Simulation summary

HSE06 run on elemental manganese (Mn) (space group P6_3/mmc, no. 194), (0001) facet, 4.0-Å-thick slab (remark: doubtful: it includes the strain energy of another functional's geometry) finished: surface energy = 2.9 J/m2
SOGGA run on CeCoSi2 (space group Cmcm, no. 63), substitutional aluminum impurity at the silicon site (Al_Si) (3-fold site), substituted fraction x = 1/16 (remark: doubtful: the result may have an error that comes from the set-up or the analysis) finished: density of states within about 0.4 eV of the Fermi level = 1.174 states/eV per atom
r2SCAN run on Zn4SSe3 (space group Amm2, no. 38) finished: computed widest gap near the Fermi level = 1.937 eV, computed gap between filled and empty levels = 1.937 eV
LDA run on Zr6NiGe2 (space group P-62m) finished: computed band gap = 0.0 eV
optB88-vdW run on Ta2WMoSe8 (space group P3m1), P substituting for Se (site 1 of 8), 1 in 24 finished: density of states within about 0.4 eV of the Fermi level = 0.357 states/eV per atom
HSE06 run on InAuAs2 (space group C2/m, no. 12), (010) facet, 3.7-Å-thick slab finished: ionization energy = 4.7 eV
HSE06 run on Ti2VO6 (space group Pnnm, no. 58), (001) facet, 12.4-Å-thick slab finished: largest spin moment on one atom = 0.816 μB
SOGGA run on Pb3Zr2TiO9 (space group P3m1, no. 156), neutral lithium interstitial (Li_i), 30-site supercell, all Δμ = 0 relative to the elemental phases (remark: doubtful: it includes the strain energy of another functional's geometry) finished: defect formation energy = 0.0 eV
r2SCAN run on SrLaPt2P2 (space group P6_3/mmc, no. 194), neutral missing lanthanum atom (v_La), 36 atoms per supercell finished: mean outward shift of the defect site's first shell of neighbours = -0.019 Å, largest shift of a host atom = 0.139 Å
PET-OMat-S (machine-learned potential) run on Sc3HfC2S2 (space group P3m1, no. 156) finished: volume = 15 Å³/atom
BEEF-vdW run on PtAgCu2 (space group R-3m, no. 166), (11-20) facet, 5.4-Å-thick slab (remark: doubtful) finished: density of states within about 0.2 eV of the Fermi level = 0.429 states/eV per atom
HISS run on ZrAuAl2 (space group Cmcm, no. 63), (100) facet, 10.2-Å-thick slab finished: density of states within about 0.2 eV of the Fermi level = 0.433 states/eV per atom
N12 run on PdNi2Si4 (space group R-3m, no. 166) (remark: doubtful: it includes the strain energy of another functional's geometry) finished: energy of formation = -0.5 eV/atom
r2SCAN run on ZnWF6 (space group R-3, no. 148), substitutional iron impurity at the tungsten site (Fe_W), substituted fraction x = 1/4 finished: density of states within about 0.4 eV of the Fermi level = 0.311 states/eV per atom, spin polarisation near the Fermi level = 46.66 %, net spin moment of the cell = 9.999 μB, largest spin moment on one atom = 4.199 μB
MACE-MPA-0 (machine-learned potential) run on MgCuSiO4 (space group Imma) finished: elastic Debye temperature = 600.1 K
HSE03 run on Ru3GaAl2 (space group Cmmm, no. 65), (010) facet, 6.3-Å-thick slab finished: density of states within about 0.2 eV of the Fermi level = 0.599 states/eV per atom
PBEsol run on Sc4Rh2PtGa (space group R-3m, no. 166), substitutional aluminum impurity at the gallium site (Al_Ga), substituted fraction x = 1/4 finished: density of states within about 0.4 eV of the Fermi level = 0.580 states/eV per atom
r2SCAN run on Pd2Au6Al (space group C2/m), (100) surface, 14.1 Å film finished: mean distance to the nearest neighbour = 2.679 Å, distance between the film's outermost nuclei = 12.83 Å, shortest distance between two atoms = 2.511 Å
HSE06 run on Ba4Te2PS7 (space group P1), far pair finished: shortest distance between the two P atoms = 4.804 Å
HSE06 run on In3Se2S2 (space group R3m, no. 160), neutral missing indium atom (v_In) (site 2 of 4), 28 atoms per supercell finished: density of states within about 0.4 eV of the Fermi level = 0.130 states/eV per atom
r2SCAN+rVV10 run on TiHf2NbTe8 (space group P1, no. 1), substitutional bromine impurity at the tellurium site (Br_Te) (site 8 of 8), substituted fraction x = 1/16 (remark: doubtful: it includes the strain energy of another functional's geometry) finished: substitution energy = -0.7 eV
PET-OMat-S (machine-learned potential) run on Zr8Ni (space group I4/mmm, no. 139) finished: energy of formation = 0.0 eV/atom
PBEsol run on TaPdCu4 (space group F-43m, no. 216) finished: density of states within about 0.4 eV of the Fermi level = 0.464 states/eV per atom
r2SCAN run on CsRbTe3 (space group Cmc21) finished: mean electron mass = 0.46 m_e